First-principles data

| formula | symmetry | system | functional | calculated minimum direct energy gap [eV] |
|---|---|---|---|---|
| Sr$_3$SSe$_2$ | P$\bar{3}$m1 | at p = 1 GPa | M05 | 4.872 |